Computed values

Within r2SCAN, static, by perturbation theory, SiB2N3 (Imm2, #44) is found to have a powder's static d of 8.60 pm/V and a static d for like polarisations in the best direction of 12.80 pm/V. wurtzite-derived Zn3WN4 was studied in r2SCAN, static, by perturbation theory, where its powder's static d equals 11.50 pm/V and its largest static d for like polarisations equals 18.02 pm/V. LiAl(TeO3)2 (P3m1, #156) was studied in r2SCAN, static, by perturbation theory, where its powder's static d equals 3.71 pm/V and its static d for like polarisations in the best direction equals 4.49 pm/V. TaH3As2O9 (C2) was studied in r2SCAN, static, by perturbation theory, where its powder's static d equals 3.27 pm/V and its static d for like polarisations in the best direction equals 6.46 pm/V.